AgAu2O4 (I4_1/a) by r²SCAN => Ag RMS displacement per axis at 298 K 0.092 Å, Au RMS displacement per axis at 298 K 0.065 Å, O RMS displacement per axis at 298 K 0.085 Å
AlB2-type CrB2 (P6/mmm) by r²SCAN => Cr RMS displacement per axis at 298 K 0.055 Å, B RMS displacement per axis at 298 K 0.059 Å
K2Fe(SO4)F3 (Pbcn) by r2SCAN+U => K RMS displacement per axis at 298 K 0.153 Å, Fe RMS displacement per axis at 298 K 0.101 Å, S RMS displacement per axis at 298 K 0.114 Å, O RMS displacement per axis at 298 K 0.147 Å, F RMS displacement per axis at 298 K 0.134 Å
Mg3CrN4 (Pmn21) by r²SCAN => Mg RMS displacement per axis at 298 K 0.080 Å, Cr RMS displacement per axis at 298 K 0.058 Å, N RMS displacement per axis at 298 K 0.077 Å
CdPtF6 (R-3) by r²SCAN => Cd RMS displacement per axis at 298 K 0.127 Å, Pt RMS displacement per axis at 298 K 0.111 Å, F RMS displacement per axis at 298 K 0.151 Å
GaGeS (R-3m) by r2SCAN+rVV10 => Ga RMS displacement per axis at 298 K 0.105 Å, Ge RMS displacement per axis at 298 K 0.108 Å, S RMS displacement per axis at 298 K 0.105 Å
Rb2MnSe2 (Ibam) by r2SCAN+rVV10 => Rb RMS displacement per axis at 298 K 0.159 Å, Mn RMS displacement per axis at 298 K 0.130 Å, Se RMS displacement per axis at 298 K 0.144 Å
wurtzite ZnS (P6_3mc) by r²SCAN => Zn RMS displacement per axis at 298 K 0.102 Å, S RMS displacement per axis at 298 K 0.089 Å
Cu3Mo2O8(OH)2 (P-1) by r²SCAN => Cu RMS displacement per axis at 298 K 0.097 Å, Mo RMS displacement per axis at 298 K 0.088 Å, O RMS displacement per axis at 298 K 0.118 Å, H RMS displacement per axis at 298 K 0.164 Å
half-Heusler NdPdBi by r2SCAN+rVV10 => Nd RMS displacement per axis at 298 K 0.079 Å, Pd RMS displacement per axis at 298 K 0.093 Å, Bi RMS displacement per axis at 298 K 0.079 Å
Rb2PbCl6 (Fm-3m) by r2SCAN+rVV10 => Rb RMS displacement per axis at 298 K 0.187 Å, Pb RMS displacement per axis at 298 K 0.130 Å, Cl RMS displacement per axis at 298 K 0.193 Å
NaLiS (P4/nmm) by r²SCAN => Na RMS displacement per axis at 298 K 0.136 Å, Li RMS displacement per axis at 298 K 0.118 Å, S RMS displacement per axis at 298 K 0.098 Å
CaAgSb (Pnma) by r²SCAN => Ca RMS displacement per axis at 298 K 0.108 Å, Ag RMS displacement per axis at 298 K 0.146 Å, Sb RMS displacement per axis at 298 K 0.101 Å
Cs2PdI2Cl4 (I4/mmm) by r2SCAN+rVV10 => Cs RMS displacement per axis at 298 K 0.167 Å, Pd RMS displacement per axis at 298 K 0.117 Å, I RMS displacement per axis at 298 K 0.145 Å, Cl RMS displacement per axis at 298 K 0.153 Å
YS2 (C2/m) by r²SCAN => Y RMS displacement per axis at 298 K 0.085 Å, S RMS displacement per axis at 298 K 0.090 Å
LiGaI3 (P2_1/m) by r2SCAN+rVV10 => Li RMS displacement per axis at 298 K 0.241 Å, Ga RMS displacement per axis at 298 K 0.141 Å, I RMS displacement per axis at 298 K 0.158 Å
hexagonal antiperovskite Ba3SbN by r2SCAN+rVV10 => Ba RMS displacement per axis at 298 K 0.133 Å, Sb RMS displacement per axis at 298 K 0.122 Å, N RMS displacement per axis at 298 K 0.116 Å
BaPr2In2O7 (P42/mnm) by r²SCAN => Ba RMS displacement per axis at 298 K 0.095 Å, Pr RMS displacement per axis at 298 K 0.069 Å, In RMS displacement per axis at 298 K 0.063 Å, O RMS displacement per axis at 298 K 0.094 Å
Mn2PS6 (P-31m) by r2SCAN+rVV10 => Mn RMS displacement per axis at 298 K 0.082 Å, P RMS displacement per axis at 298 K 0.085 Å, S RMS displacement per axis at 298 K 0.087 Å
Y3IrO6 (R-3) by r²SCAN => Y RMS displacement per axis at 298 K 0.070 Å, Ir RMS displacement per axis at 298 K 0.057 Å, O RMS displacement per axis at 298 K 0.082 Å
AgVAsO6 (C2/c) by r²SCAN => Ag RMS displacement per axis at 298 K 0.081 Å, V RMS displacement per axis at 298 K 0.084 Å, As RMS displacement per axis at 298 K 0.073 Å, O RMS displacement per axis at 298 K 0.084 Å
LaCuSe2 (P2_1/c) by r2SCAN+rVV10 => La RMS displacement per axis at 298 K 0.110 Å, Cu RMS displacement per axis at 298 K 0.140 Å, Se RMS displacement per axis at 298 K 0.111 Å
Cu3CdTi4O12 (Im-3) by r²SCAN => Cu RMS displacement per axis at 298 K 0.069 Å, Cd RMS displacement per axis at 298 K 0.109 Å, Ti RMS displacement per axis at 298 K 0.075 Å, O RMS displacement per axis at 298 K 0.074 Å
Ba2YInTe5 (Cmc2_1) by r2SCAN+rVV10 => Ba RMS displacement per axis at 298 K 0.121 Å, Y RMS displacement per axis at 298 K 0.111 Å, In RMS displacement per axis at 298 K 0.127 Å, Te RMS displacement per axis at 298 K 0.116 Å